First-principles data

| formula | case | method | remark | result |
|---|---|---|---|---|
| Mo(110)-(2×1) with 0.5 ML of O in threefold hollow sites | N atom (in C2H6N; bonded to 2 C, and to 2 Mo of the surface) of the adsorbed product of the step Ti(NMe2)4 → Ti(NMe2)3* + NMe2*, adsorbed at an areal density of 0.89/nm² | r2SCAN+rVV10 | the product may have lower forms | shortest N-C bond distance 1.46 Å; longest N–C bond length 1.47 Å; shortest N–Mo bond length to the surface 2.13 Å; maximum bond length r<sub>max</sub>(N–Mo_surf) 2.21 Å; z − z(top heavy atom of the adsorbate-free surface) 0.7 Å |
| bare Ru(0001) surface | N atom (in C2H6N; bonded to 2 C, and to Ru of the surface) of reacted W(NtBu)2(NMe2)2 (split into C10H24N3W (on Ru) and C2H6N (on Ru)), adsorbed at an areal density of 0.63/nm² | r2SCAN+rVV10 | other products may be lower | shortest N-C bond distance 1.42 Å; longest N–C bond length 1.43 Å; N–Ru(surf) bond length 2.06 Å; z − z(top heavy atom of the adsorbate-free surface) 2.1 Å |
| hydroxylated monoclinic HfO<sub>2</sub> (-111) facet with 2.3 terminal OH and 2.3 μ-OH groups per nm² | N atom (in C6H18HfN3O3; bonded to 2 C and Hf, and to Hf of the surface; one of 2 alike) of the adsorbed product of the step O-Hf(NMe2)3* + O3 → O-Hf(NMe2)2(NMeCH2-OOOH)* (earlier: Hf(NMe2)4 binds at O-H and loses NMe2 as HNMe2), adsorbed at an areal density of 0.76/nm² | r2SCAN+rVV10 | the product may have lower forms | shortest N-C bond distance 1.47 Å; longest N–C bond length 1.49 Å; bonded N–Hf distance 2.18 Å; N–Hf(surf) bond length 2.37 Å; z − z(top heavy atom of the adsorbate-free surface) 0.7 Å |
| amorphous SiO<sub>2</sub> with 4.1 Si-CH<sub>3</sub> groups/nm² | N atom (in a molecule with no bond to the surface; bonded to 2 C) of intact adsorbed 1,2,4-triazole, adsorbed at an areal density of 0.69/nm² | r2SCAN+rVV10 | one small patch, and a learned potential made the glass | shortest N-C bond distance 1.32 Å; longest N–C bond length 1.36 Å; z − z(top heavy atom of the adsorbate-free surface) -1.5 Å |
| amorphous Al<sub>2</sub>O<sub>3</sub> with 7.2 OH groups/nm² | N atom (bonded to 2 C and Mo) of intact adsorbed Mo(NMe2)4, adsorbed at an areal density of 0.90/nm² | r2SCAN+rVV10 | one small patch, and a learned potential made the glass; the surface is metastable, as it has a lower form; at best metastable, as a reacted form is lower | shortest N-C bond distance 1.46 Å; longest N–C bond length 1.47 Å; bonded N–Mo distance 1.91 Å; z − z(top heavy atom of the adsorbate-free surface) 2.9 Å |